Simulation summary

Calculations on monoclinic Ta2BaSe3S3 [Cm] with r2SCAN yield a volume per atom of 28.4 Å^3/atom.

With r2SCAN, we obtain for a neutral missing Pd atom (v_Pd) in cubic PdLi2Sb [F-43m] (32-site supercell) an avg. 1NN radial relaxation around the defect (+ outward, − inward) of -0.052 Å and a max. displacement of host atoms of 0.117 Å.

Calculations on a 2D sheet of triclinic ordered ReSe0.5Te1.5 [P-1] (thickness 1 layer) with r2SCAN+D3(BJ) yield an IP of 4.92 eV.

Calculations on a neutral missing Ti atom (v_Ti) (next to 3 Ni, 7 Si and 2 Ti) in monoclinic Ni3Ti3HfSi5 [Pm] (24-site supercell) with HLE17 yield an average DOS within approximately ±0.4 eV of the Fermi level of 0.690 states/eV per atom.

With PBEsol, we obtain for SmPdZn [P-62m] a volume per atom of 19.9 Å^3/atom.

Calculations on the (010) surface of BaZnO2 [Pna21] (11.0 Å film) with MS0 (remark: doubtful: it includes the strain energy of another functional's geometry) yield a surface energy γ of 0.50 J/m2.

With HISS, we obtain for a (11-20)-oriented hexagonal AlAgCo2 surface [P-6m2] (6.7 Å thick) an average DOS within approximately ±0.2 eV of the Fermi level of 0.217 states/eV per atom, an electron spin polarization in an energy window around EF of -0.57 % and a largest local magnetic moment (spin contribution) of 1.980 Bohr magnetons.

With MS-B86bl, we obtain for orthorhombic Al6RhIr5 [Cmmm] an average DOS within approximately ±0.4 eV of the Fermi level of 0.305 states/eV per atom.

With AM05, we obtain for a neutral missing Te atom (v_Te) (next to 6 In) in rhombohedral Ga2In2STe3 [R3m] (32-site supercell) an average DOS within approximately ±0.4 eV of the Fermi level of 0.369 states/eV per atom.

With HSE06, we obtain for orthorhombic SrPb3O4 [Cmmm] a bulk modulus B0 of 96 GPa.

With PET-MAD-S 1.6 (machine-learned potential), we obtain for orthorhombic SnZn5Ca6 [Immm] a bulk modulus B0 of 37 GPa.

Calculations on the (001) surface of MgBi2O6 [P42/mnm] (9.8 Å film) with LAK (remark: doubtful: it includes the strain energy of another functional's geometry) yield a surface energy γ of 1.66 J/m2.

With r2SCAN+SOC, we obtain for a neutral Pd antisite on the Zn site (Pd_Zn) in tetragonal ordered Mg0.5Zn0.5Pd [I4/mmm] (32-site supercell, all Δμ = 0 relative to the elemental phases) (remark: doubtful: it includes the strain energy of another functional's geometry) a ΔEf of 0.53 eV.

Calculations on a (110)-oriented tetragonal ZrMgN2 surface [I41/amd] (7.9 Å thick) with PBEsol yield a calculated bandgap energy of 0.68 eV.

With HISS, we obtain for a (110)-oriented cubic AuMoTi2 surface [Fm-3m] (4.5 Å thick) a calculated bandgap energy of 0.00 eV.

With PET-MAD-S 1.6 (machine-learned potential), we obtain for orthorhombic Au2TlRbI4 [I222] a volume per atom of 40.0 Å^3/atom.

With r2SCAN, we obtain for a neutral missing In atom (v_In) in monoclinic Al4GaInSb6 [Pm] (48-site supercell, all Δμ = 0 relative to the elemental phases) (remark: doubtful) a ΔEf of 2.57 eV.

With HSE06, we obtain for Zr-site Nb (Nb_Zr) (site 3 of 6) in orthorhombic Zr6O11 [Pmm2] (doped with 8.33% niobium) a calculated largest spacing between adjacent energy levels near the Fermi level of 2.802 eV, a calculated energy gap between occupied and unoccupied states of 1.247 eV, a net magnetic moment of the simulation cell (spin only) of 1 Bohr magnetons and a largest local magnetic moment (spin contribution) of 0.552 Bohr magnetons.

Calculations on a (110)-oriented tetragonal CuAu3Hf2 surface [P4mm] (7.4 Å thick) with PBEsol yield a calculated bandgap energy of 0.00 eV.

With PBEsol, we obtain for epsilon-InAu3 an average DOS within approximately ±0.4 eV of the Fermi level of 0.324 states/eV per atom.

With PBEsol, we obtain for hexagonal Mg2Ge3O8 [P63mc] an elastic stiffness constant C13 of 85.03 GPa, an elastic stiffness constant C33 of 190.1 GPa, an elastic stiffness constant C44 of 49.96 GPa and a polycrystalline Poisson's ratio ν (Hill average) of 0.296.

With HSE06, we obtain for orthorhombic BiCaLi [Pnma] a calculated minimum direct energy gap of 1.071 eV.

Calculations on a (001)-oriented tetragonal CuBaSe2 surface [P4/nmm] (9.4 Å thick) with HSE12s yield a calculated bandgap energy of 0.00 eV.

Calculations on Pt-site Bi (Bi_Pt) (site 4 of 4) in a sheet of ordered PtS0.75Se1.25 (doped with 12.5% bismuth) with r2SCAN yield a vertical distance between the top and bottom atoms of 2.972 Å, a mean distance between the dopant and its 6 nearest neighbours of 2.776 Å and a relative change in area per atom of 1.919 %.

With r2SCAN+SOC, we obtain for a neutral missing Cu atom (v_Cu) (site 3 of 4) in orthorhombic ordered Hf0.5Zr0.5Cu3 [Pmm2] (32-site supercell) an average DOS within approximately ±0.4 eV of the Fermi level of 0.495 states/eV per atom.

With r2SCAN+D3(BJ)-ATM, we obtain for a (100)-oriented antiperovskite Sr3GeO surface [Pnma] (3.5 Å thick) a surface energy γ of 0.80 J/m2.

Calculations on a 2D sheet of monoclinic ThSe2Cl2 [C2/m] (thickness 1 layer) with HSE06+D3(BJ) yield an EA of 3.63 eV.

Calculations on a neutral missing Cd atom (v_Cd) (site 5 of 8) in trigonal ordered CdS0.375Se0.625 [P3m1] (48-site supercell) with LDA yield a calculated energy gap between occupied and unoccupied states of 0.000 eV.

With r2SCAN+D3(BJ), we obtain for a 2D sheet of triclinic ReSeTe [P-1] (2-layer stack) an IP of 5.01 eV.

With TM, we obtain for a (110)-oriented tetragonal Au3Pt surface [P4/mmm] (8.1 Å thick) an average DOS within approximately ±0.2 eV of the Fermi level of 0.423 states/eV per atom.

Calculations on a (010) surface slab of CuRuO4 (film thickness ca. 9 Å, Miller indices {100} in the underlying tetragonal lattice, Se substitution at the outermost O positions) with PBEsol yield an average DOS within approximately ±0.2 eV of the Fermi level of 0.555 states/eV per atom.

Calculations on a neutral P antisite on the N site (P_N) (site 2 of 2) in orthorhombic Al2Ga2N3P [Cmm2] (32-site supercell, all Δμ = 0 relative to the elemental phases) with r2SCAN yield a ΔEf of 1.38 eV.